* zinc tungsten oxide (010) (space group P21/c), 11.7 Å film: PET-OMat-S (machine-learned potential) surface energy 0.42 J/m²